Task: estimate the WC result for CdHgSe2 [P-4m2] (-0.5% biaxial strain in the (001) plane).
Answer: volume per atom 29.2 Å^3/atom

Task: estimate the MACE-MPA-0 (machine-learned potential) result for Zr2LaNaO6 [Cm].
Answer: volume per atom 14.6 Å^3/atom